First-principles data

reactant complex of the gas-phase oxidative addition Ru(CH3)Cp(CO) + HCl → RuH(CH3)CpCl(CO), singlet
functional: ωB97X-D3(BJ)
Cl-H distance (bond that the reaction breaks): 1.29 Å
Cl-H Mayer bond order (bond that the reaction breaks): 0.93
Ru-Cl distance (bond that the reaction forms): 2.43 Å
Ru-Cl Mayer bond order (bond that the reaction forms): 0.44
Ru-H distance (bond that the reaction forms): 2.98 Å
Ru-H Mayer bond order (bond that the reaction forms): 0.00

bilayer α-In2Se3 with oppositely polarized layers (tetrahedral sides inward) in AcBbA BcCaB registry, at -4% biaxial strain, sites lettered from the bottom, anions in capitals
functional: optB86b-vdW
remark: not checked against measurements; a layer's own planes slip at some shifts, so it may keep its form only by symmetry; sensitive to the choice of valence shells
interlayer spacing between the facing atomic planes: 3.096 Å

bare W(110) surface, SiH2I2 adsorbed on a full inhibitor layer of butanethiol (bound by BuSH → C4H9* + S* + ½ H2; 2.7 per nm²), 1.48 nm² cell
functional: r2SCAN+rVV10
shortest distance from the molecule's Si to an inhibitor's H: 2.99 Å
height of the precursor's Si above the undisturbed layer's top heavy atom: 0.4 Å
net Bader charge of the adsorbed molecule: 0.02 e

a regular In-O bond near the interface of amorphous Al2O3 on bixbyite In2O3(001), 0.6 Å into the bixbyite In2O3 from interface 2, total charge 0, reaction: In-O + H2O → In-OH + H-O
functional: r2SCAN+rVV10
remark: one path at one site in one model; the reactants have a lower arrangement; not checked against measurements
forward barrier: 0.65 eV
reaction energy (final less initial state): 0.38 eV

Al substituting for Mo in free-standing monolayer 2H-MoS2
functional: HSE06
remark: a charge is only barely stable; such values missed their lab check
transition level above valence band (+1/0): 0.04 eV
transition level below conduction band (+1/0): 2.18 eV
transition level relative to the vacuum level (+1/0): -6.34 eV
transition level above valence band (-1/-2): 2.18 eV
transition level below conduction band (-1/-2): 0.05 eV
transition level relative to the vacuum level (-1/-2): -4.20 eV

freestanding (001)-oriented tetragonal Hf0.5Zr0.5O2 (P42/nmc) thin film with a thickness of 6 cation layers, indexed on a 3.6 × 3.6 × 5.2 Å cell, Hf and Zr in alternate planes, with 4 H2O taken up on each face per 26 Å² cell
functional: PBEsol on r2SCAN+rVV10 geometries
remark: not checked against measurements
energy of the crystal that it was cut from relative to the bulk monoclinic (P21/c) phase: 106.7 meV per cation

P21/c-phase Hf0.5Zr0.5O2 with 12.5% of cation sites Al, 6.25% of cation sites Ti and 3.12% of O sites vacant to compensate charge, stress-free, one quasi-random Hf13Zr13Al4Ti2O62 cell
functional: HSE06 on r2SCAN+rVV10 geometries
remark: not checked against measurements; a more distorted form of the stress-free polar phase is lower
energy relative to the polar Pca21 phase: -75.1 meV per formula unit

*CH3N(CH3)CH2CHN(CH3)CH3 → *CH3N(CH3)CH2CN(CH3)CH3 + *H over Ni(111)
functional: harmonic transition-state theory on rev-vdW-DF2
remark: this method missed its lab check on barriers
log10 of the forward rate constant in s⁻¹ (200 °C): 9.4
log10 of the forward rate constant in s⁻¹ (300 °C): 10.1
log10 of the forward rate constant in s⁻¹ (400 °C): 10.6
log10 of the backward rate constant in s⁻¹ (300 °C, per site at unit coverages): 6.6

gaseous GaCl3(NH3)
functional: PBE0-D3(BJ)
Ga-Cl distance (centre to ligand): 2.148 Å
Ga-N distance (centre to ligand): 2.061 Å
intrinsic atomic orbital charge on the central Ga: 0.80 e
Bader charge on the central Ga: 1.67 e

hafnon (hafnium orthosilicate), interstitial H, charge 0, spin 1/2, about C2 symmetry, nucleus: O with 1 Si at 1.64 Å and 2 Hf at 2.14 to 2.21 Å, 2.04 Å from the atom with the most spin, mean of 2 alike
functional: HSE06
remark: this charge is never the stable one; the sign means little, as η is near 1
quadrupole coupling eQVzz/h of ¹⁷O: -2.84 MHz
field-gradient asymmetry η: 0.93

gaseous SiOCl, name: chlorooxosilicon
functional: ωB97M-V//ωB97X-D3(BJ)
remark: not checked against measurements
vertical ionization energy: 10.21 eV
vertical electron affinity: 2.66 eV
adiabatic electron affinity: 3.22 eV
anion vertical detachment energy: 3.68 eV

the gas-phase protolysis Al(CH3)2Cl + CH3OH → Al(CH3O)(CH3)2 + HCl
functional: collision-limit rate theory on ωB97M-V//ωB97X-D3(BJ)
remark: this method missed its lab check on rates; no saddle was found, and the real rate may be far lower
log10 of an upper bound on the reaction probability per collision (100 °C, high-pressure limit): -4.8
log10 of an upper bound on the reaction probability per collision (200 °C, high-pressure limit): -4.0
log10 of an upper bound on the reaction probability per collision (300 °C, high-pressure limit): -3.5
log10 of an upper bound on the reaction probability per collision (400 °C, high-pressure limit): -3.1

H-covered Si(001)-2×1, reaction Si2H6(g) + H* → Si2H5* + H2(g) (exchange with a surface group; the molecule's Si atom gives one of its own H atoms to the leaving group, and takes the surface's) at a surface Si atom, 2.36 nm² cell
functional: ωB97M-V//r2SCAN+rVV10
remark: not checked against measurements
activation barrier (from the adsorbed state): 2.33 eV
transition-state energy (relative to the separated reactants): 1.84 eV
reverse barrier (from the adsorbed products): 2.21 eV
overall barrier (largest rise from any state to a later one, desorption included): 2.33 eV

gaseous Sb(OMe)3, name: trimethoxoantimony
functional: ωB97X-D3(BJ)
shortest Sb-O distance (center to ligand): 1.930 Å
longest Sb-O distance (center to ligand): 1.955 Å
smallest O-Sb-O angle: 93 degrees
largest O-Sb-O angle: 102 degrees

HfO2 in the orthorhombic Pbcn structure with 6.25% Ce substitution on the cation sublattice, stress-free, one quasi-random Hf30Ce2O64 cell
functional: LDA
remark: not checked against measurements
energy relative to the polar Pca21 phase: 119.9 meV per formula unit

the 180° domain wall on (010) in polar orthorhombic (Pca21) HfO2, with the tetragonal pattern kept and the polar layers in register, at -2% biaxial strain across the polar axis
functional: r2SCAN
remark: not checked against measurements
wall energy: 477.9 mJ/m²
barrier for the whole wall to move one step (with oxygen staying in its cation tetrahedron): 58.3 mJ/m²
change in polarization across the wall (with oxygen staying in its cation tetrahedron): 117.5 μC/cm²

bare Ru(0001) versus methylated amorphous SiO2 (a model of SiOCH), with 2.8 Si-CH3 and 1.4 OH per nm², initial uptake of tricarbonyl(trimethylenemethane)ruthenium after the inhibitor trimethylamine (100 Pa; a full layer wherever it stays), precursor at 10 Pa
functional: transition-state theory on r2SCAN+rVV10 (no better than guessing on published processes)
remark: this method missed its lab check on sticking probabilities; first steps on ideal surfaces, not a film's selectivity; one patch of a glass that a learned potential made; the slab may have a lower form; this approach missed its lab check on selectivity; uptake on Ru(0001) is rough; uptake on SiOCH may be too low
log10 of the uptake rate on Ru(0001) over that on SiOCH (150 °C): 0.0

[Cu(NH2OH)(H2O)5]²⁺ dissolved in water, octahedral, doublet, ligand bound by 1 amine N, protonated at O on N; ligand, in any protonation state: hydroxylamine
functional: ωB97M-V/SMD//B3LYP-D4 with 12 explicit outer waters
total intrinsic atomic orbital charge on the outer waters: 0.53 e

NbCl4 + CH3Cl abstraction channel of the gas-phase NbCl5 + CH3 reaction
functional: ωB97X-D3(BJ)
activation entropy at 298 K and 1 bar (from separated reactants, doublet path): -122.0 J/(mol K)
zero-point contribution to the activation enthalpy (from separated reactants, doublet path): 9.3 kJ/mol

Ru(C2H5)Cp(CO)2 adsorbed on Ru(0001) precovered with 10.1 O per nm², 1.59 nm² cell
functional: rev-vdW-DF2
remark: a rough estimate, and no saddle; the path's top lies elsewhere
energy to press the molecule through the layer, relative to the gas: 0.64 eV

non-crystalline In–Ga–Zn oxide with [In]:[Ga]:[Zn] = 1:1:4, O atom (bonded to 1 In and 3 Zn; 3.59 Å from the defect) at an O vacancy holding one H (charge -1; as H on metal; the missing O was bonded to 1 In, 1 Ga and 1 Zn; nearest metals Ga at 2.0 Å, In at 2.1 Å, Zn at 2.4 Å, In at 3.2 Å and Zn at 3.5 Å)
functional: r2SCAN
remark: such values missed their lab check; a learned potential made the glass; it may ionize in a larger cell; metals trap two of the electrons, and in HSE06 such forms are almost never as stable as charge +1
quadrupole coupling C_Q of ¹⁷O: -2.36 MHz
field-gradient asymmetry η: 0.48

interstitial H in loosely packed, low-density amorphous InGaZnO4 (5.24 g/cm³), mean over samples
functional: DD-PBE0 + transition-state theory with r2SCAN prefactors
remark: a learned potential made the glass; the activation energy is too high, to judge by measurements
log10 of the defect's diffusivity in cm²/s (at 100 °C, Fermi level at the conduction band minimum, with trapping at charge -1): -24.5
log10 of the defect's diffusivity in cm²/s (at 200 °C, Fermi level at the conduction band minimum, with trapping at charge -1): -19.6
log10 of the defect's diffusivity in cm²/s (at 300 °C, Fermi level at the conduction band minimum, with trapping at charge -1): -16.4
log10 of the defect's diffusivity in cm²/s (at 400 °C, Fermi level at the conduction band minimum, with trapping at charge -1): -14.1

sapphire (aluminium oxide), C–vacancy complex (C_{O}–Vac_{O}), charge +1, spin 1/2, about C1 symmetry, nucleus: C with 4 Al at 1.87 to 2.08 Å, part of the defect and with the most spin
functional: r2SCAN on HSE06 geometries
net spin on the atom (in its Voronoi cell): 0.754 electrons

one yttrium atom on an unsupported 1H-MoSe2 monolayer with a pair of selenium vacancies stacked directly above one another in the two faces
functional: HSE06+rVV10 on r2SCAN+rVV10 geometries
remark: not checked against measurements; leaving the opening costs more
barrier to pass through the sheet from where it lands: 1.92 eV

native-oxide model for ruthenium consisting of a disordered RuO2 layer on Ru(0001) with 3.8 OH per square nanometre, reaction O-H* + TiCl4 → O-TiCl3* + HCl, 1.57 nm² cell
functional: r2SCAN+rVV10
remark: one patch of a glass that a learned potential made; other bonds change too
length of the new Ti-O bond in the product: 1.94 Å

gas-phase reaction ZnHPh → ZnH + Ph
functional: a collision-limit estimate on ωB97M(2)//PBE0-D3(BJ)
remark: not checked against measurements
log10 of an upper bound on the high-pressure rate constant in s⁻¹ (200 °C): -21.2
log10 of an upper bound on the high-pressure rate constant in s⁻¹ (300 °C): -14.4
log10 of an upper bound on the high-pressure rate constant in s⁻¹ (400 °C): -9.6

one Pt atom on a free-standing octahedral (1T) HfSe2 monolayer missing one Se atom from the upper face and a nearest Se atom from the lower face
functional: RPBE on r2SCAN+rVV10 geometries
remark: not checked against measurements; may not be converged; the empty opening is metastable; leaving the opening costs more
barrier to pass through the sheet from where it lands: 1.10 eV

platinum dialuminide (Fm-3m, No. 225), Al vacancy defect
functional: r2SCAN + dilute-defect thermodynamics with r2SCAN vibrations
remark: this method missed its lab check on diffusion in compounds
log10 of the equilibrium concentration per lattice site at 400 °C (stoichiometric crystal): -15.1
log10 of the equilibrium concentration per lattice site at 400 °C (0.2 at.% excess Al): -17.3
log10 of the equilibrium concentration per lattice site at 400 °C (0.2 at.% excess Pt): -14.0

gas-phase dissociative electron attachment e⁻ + i-C4H10 → iBu + H⁻, parent molecule: isobutane
functional: B2GP-PLYP-D3(BJ)//ωB97X-D3(BJ)
remark: not checked against measurements
thermochemical threshold energy at 0 K: 3.72 eV

Ni5Al3 (Cmmm, No. 65), with the a axis shorter than b
functional: LAK
remark: not checked against measurements
product ρλ of resistivity and mean free path (constant mean free path, along a): 10.2 ×10⁻¹⁶ Ω m²
product ρλ of resistivity and mean free path (constant mean free path, along b): 20.3 ×10⁻¹⁶ Ω m²
product ρλ of resistivity and mean free path (constant mean free path, along c): 11.4 ×10⁻¹⁶ Ω m²
product ρλ of resistivity and mean free path (constant mean free path, averaged over directions): 12.8 ×10⁻¹⁶ Ω m²

Si4O5N2 layer on Si(001), Si dangling bond (backed by three Si, a centre of the Pb family) near the interface, 0.9 Å into the Si from interface 1, total charge 0, reaction: Si-H + HF → Si-F + H2
functional: HSE06 + transition-state theory with a kT/h prefactor
remark: one path at one site in one model; not checked against measurements
log10 of the zero-point-corrected reverse rate per second (at 125 °C): -11.4
log10 of the zero-point-corrected reverse rate per second (at 400 °C): -1.3

zinc(II) oxide, Zn-site Re
functional: HSE06
zero phonon line (hole capture at charge +2): 1.93 eV
relaxation energy (hole capture at charge +2): 0.80 eV
mean phonon energy (hole capture at charge +2): 70 meV
lower bound on the Huang Rhys factor (hole capture at charge +2): 11.5
classical barrier to nonradiative capture (hole capture at charge +2): 0.39 eV
emission peak if radiative (hole capture at charge +2): 1.12 eV